Calculated properties

formula & space group & system & expt. & functional & remark & hole mass (harmonic mean over directions) [m_e] \\
\hline
matlockite-type SrFCl & P4/nmm, No. 129 & -1.2% biaxial strain in the (001) plane & - & revPBE & - & 1.522 \\
N8 Sn1 Ti5 & R$\bar{3}$m, No. 166 & on the lattice of SnGe5N8 & - & PBEsol & - & 0.545 \\
Sr2ZnWO6 & Fm-3m & at 2 GPa & - & GLLB-SC & doubtful & 0.769 \\
wurtzite GaP & P6$_3$mc, No. 186 & +2.4% uniaxial strain along [11-20] & unstrained GaP (F-43m): hole mass 0.6 m_e (weighted average) & PW91 & - & 0.257 \\
K1 La1 O2 & R$\bar{3}$m, No. 166 & +1.2% biaxial strain in the (10-10) plane & - & PBE & doubtful & 1.401 \\
Cl9 Tl5 & R$\bar{3}$c, No. 167 & at 6 GPa & - & LDA & - & 2.050 \\
Ag1 In1 O8 W2 & P2, No. 3 & - & - & PBE+U & doubtful & 2.460 \\
WMoTe4 & P-6m2 & - & - & LDA & doubtful & 1.441 \\